Calculations on the (11-20) surface of MgZn3Te4 (P3m1) (6.5 Å film) with HSE06 yield an electron affinity of 3.08 eV.
With r2SCAN+D3(BJ), we obtain for the (010) facet of double perovskite NbLuSr2O6 (film 8.7 angstroms in thickness) an electron affinity of 2.53 eV.
Calculations on the (11-20) surface of Cs2PdTeO6 (P-3m1) (6.4 Å film) with PBEsol yield an electron affinity of 3.56 eV.
With PBEsol, we obtain for the (111) facet of Cs2PoI6 (Fm-3m, cubic) (film 13.5 angstroms in thickness) an electron affinity of 4.22 eV.
With PBEsol, we obtain for the (001) facet of SrTeO4 (C2/c, monoclinic) (film 4.1 angstroms in thickness) an electron affinity of 4.11 eV.
With PBEsol, we obtain for the (010) facet of Li2NaAsO4 (Pmn21, orthorhombic) (film 10.4 angstroms in thickness) an electron affinity of 2.24 eV.
With mTASK, we obtain for a 2D form of CdBr2 (P63mc, hexagonal) (1 monolayer) an electron affinity of 2.47 eV.
Calculations on the (010) facet of Ti2N2S (Cmc21, orthorhombic) (film 8.9 angstroms in thickness) with optB88-vdW yield an electron affinity of 4.41 eV.
Calculations on the (100) facet of BiMgBaH (P4/nmm, tetragonal) (film 9.4 angstroms in thickness) with HSE06 yield an electron affinity of 2.01 eV.
With r²SCAN, we obtain for a (110)-oriented slab of MnSc2Mg2S6 (around 10 Å in thickness, indices relative to the ordered structure's axes, outermost S exchanged for Se) an electron affinity of 4.07 eV.
Calculations on the (110) facet of LiCl (F-43m, cubic) (film 7.7 angstroms in thickness) with HSE06 yield an electron affinity of 1.38 eV.
Calculations on the (100) facet of PbKF2Br (Cmcm, orthorhombic) (film 5.9 angstroms in thickness) with vdW-DF-cx yield an electron affinity of 2.52 eV.
With r²SCAN, we obtain for the (010) facet of CoPTe (P21/c, monoclinic) (film 5.8 angstroms in thickness) an electron affinity of 4.76 eV.
With HSE06, we obtain for the (11-20) facet of ZnCd4STe4 (R3m, rhombohedral) (film 4.4 angstroms in thickness) an electron affinity of 3.15 eV.
Calculations on the (110) facet of Ga2GeTe (I-42d, tetragonal) (film 16.8 angstroms in thickness) with HSE06 yield an electron affinity of 3.80 eV.
Calculations on the (010) facet of SnAg2Se3 (Fdd2, orthorhombic) (film 19.2 angstroms in thickness) with HSE06 yield an electron affinity of 4.94 eV.